## bare TiN(100), reaction MoCp2H2 → MoH2(C5H5)* + C5H5* (MoCp2H2 = bis(cyclopentadienyl)dihydridomolybdenum) at a full inhibitor layer of bis(dimethylamino)dimethylsilane (bound by SiMe2(NMe2)2 → SiC4H12N* + C2H6N*; 1.1 per nm²), less one molecule per cell,, 1.78 nm² cell
r2SCAN+rVV10 results
remark: a spectator ligand has slipped on or left its metal; an unconfirmed saddle; its electronic state is in doubt
transition-state Bader charge of the reacting Ti atom: 1.81 e
transition-state Bader charge of the reacting N atom: -1.78 e
transition-state Bader charge of the reacting Mo atom: 1.24 e